At the r2SCAN+rVV10 level, a surface Ge atom (bonded to H and 3 Ge; 1.6 Å below the adsorbate-free surface's top heavy atom) beside reacted SiHCl3 (split into Cl3HOSi (with OH from the slab, with no bond to the surface) and H (on Ge)) on Ge(100)-(2×1), with one OH and one H on each dimer, and every OH on the same side of the row (coverage 0.78 per nm²) (remark: other products may be lower) shows a bond length d(Ge-H) of 1.53 angstrom, a shortest Ge–Ge bond length of 2.44 angstrom and a longest Ge–Ge bond length of 2.49 angstrom.